At the CHGNet 0.3.0 (machine-learned potential) level, 39R-carborundum (uniaxially strained by +2.25% along [0001], zero transverse strain) shows a strain energy of 5.004 meV atom⁻¹ and a stress along the uniaxial loading direction (positive for tension) of 6.593 GPa.